Computed values

Q: What does r2SCAN meta-GGA give for trigonal Pb3C2Ge (P3m1, trigonal)?
A: The formation enthalpy is 1.09 eV atom⁻¹.